DFT results

MACE-MPA-0 (machine-learned potential) gives YSc2AlN4 (yttrium scandium aluminum nitride) (R-3m, rhombohedral) a ΔHf of -1.60 eV/atom.